When BaPtZn₂Sn (I4mm) is calculated with DFT-PBEsol, the (ρλ)_ab is 16.80 10⁻¹⁶ Ω m², the c-axis resistivity scaling figure of merit (ρ0λ) is 23.70 10⁻¹⁶ Ω m², the Voigt-Reuss-Hill Poisson ratio ν_VRH is 0.368, the speed of sound (longitudinal, polycrystalline) is 3.366 km/s, the vt (polycrystal) is 1.540 km/s and the θD^el is 182.8 K.
We ran r²SCAN+rVV10 on VIrGa (I4mm) and found that its (ρλ)_ab is 13.48 10⁻¹⁶ Ω m² and its c-axis resistivity scaling figure of merit (ρ0λ) is 7.908 10⁻¹⁶ Ω m².
We ran DFT-PBEsol on SrMgCu2 (R3m) and found that its (ρλ)_ab is 12.31 10⁻¹⁶ Ω m², its Voigt-Reuss-Hill Poisson ratio ν_VRH is 0.300, its speed of sound (longitudinal, polycrystalline) is 3.821 km/s, its vt (polycrystal) is 2.041 km/s and its θD^el is 239.7 K.
We ran DFT (r2SCAN) on Ru2CuAl (P4mm) (on the lattice of Ag2CuAl) and found that its (ρλ)_ab is 29.89 10⁻¹⁶ Ω m² and its c-axis resistivity scaling figure of merit (ρ0λ) is 71.11 10⁻¹⁶ Ω m².
When LaCuAs₂ (R-3m) (cell parameters taken from LaIrAs₂) is calculated with DFT-PBEsol, the (ρλ)_ab is 7.904 10⁻¹⁶ Ω m² and the c-axis resistivity scaling figure of merit (ρ0λ) is 11.01 10⁻¹⁶ Ω m².
When Sn₂AsSe (R-3m) is calculated with DFT-PBEsol, the (ρλ)_ab is 9.761 10⁻¹⁶ Ω m² and the c-axis resistivity scaling figure of merit (ρ0λ) is 11.36 10⁻¹⁶ Ω m².
We ran DFT (r2SCAN) on HfTa₂Mo (P4/mmm) and found that its (ρλ)_ab is 5.387 10⁻¹⁶ Ω m² and its c-axis resistivity scaling figure of merit (ρ0λ) is 10.48 10⁻¹⁶ Ω m².
When Ta₂MoPd (P4/mmm) is calculated with DFT (r2SCAN), the (ρλ)_ab is 9.446 10⁻¹⁶ Ω m² and the c-axis resistivity scaling figure of merit (ρ0λ) is 7.841 10⁻¹⁶ Ω m².